Calculated properties

Compound	Symmetry	Functional	Result
Hf2ZrN4	Pnma	r²SCAN	mass per unit volume 9.99 g cm⁻³; formation energy with respect to competing phases 19 meV per atom; cohesive energy (E_coh) 7.20 eV atom⁻¹
NdCo₄B	P6/mmm, #191	r²SCAN	mass per unit volume 8.47 g cm⁻³; formation energy with respect to competing phases 77 meV per atom; total density of states (TDOS) at EF 0.52 per eV per atom
ZrNb3O6	R-3	r²SCAN	mass per unit volume 5.50 g cm⁻³; formation energy with respect to competing phases -15 meV per atom; cohesive energy (E_coh) 7.08 eV atom⁻¹
BaCo(PO4)F	P212121	r²SCAN+U	mass per unit volume 4.87 g cm⁻³; formation energy with respect to competing phases -12 meV per atom
Y₅Al₃	P6₃/mcm, #193	r²SCAN	mass per unit volume 3.94 g cm⁻³; formation energy with respect to competing phases 44 meV per atom; cohesive energy (E_coh) 4.25 eV atom⁻¹; total density of states (TDOS) at EF 1.20 per eV per atom
V₃GeN	Cmcm, #63	PBEsol	mass per unit volume 6.90 g cm⁻³; formation energy with respect to competing phases 6 meV per atom; total density of states (TDOS) at EF 0.80 per eV per atom
Cr₃TiN₄	Pm-3m, #221	r²SCAN	mass per unit volume 5.95 g cm⁻³; formation energy with respect to competing phases 30 meV per atom; total density of states (TDOS) at EF 0.22 per eV per atom
Zr3Ag	Pm-3m	r²SCAN	mass per unit volume 7.45 g cm⁻³; cohesive energy (E_coh) 4.92 eV atom⁻¹; total density of states (TDOS) at EF 1.555 per eV per atom
La6N5	P-3m1	r²SCAN+rVV10	mass per unit volume 6.62 g cm⁻³; cohesive energy (E_coh) 5.95 eV atom⁻¹; total density of states (TDOS) at EF 0.384 per eV per atom
SnH₄	C2/c, #15	optB86b-vdW	mass per unit volume 2.62 g cm⁻³; formation energy with respect to competing phases 281 meV per atom
Mg₂MnF₆	P4₂/mnm, #136	r²SCAN+U+rVV10	mass per unit volume 3.49 g cm⁻³; formation energy with respect to competing phases 8 meV per atom
Ag2CdSnSeS3	Pc	r²SCAN+rVV10	mass per unit volume 5.17 g cm⁻³; formation energy with respect to competing phases 20 meV per atom; cohesive energy (E_coh) 3.31 eV atom⁻¹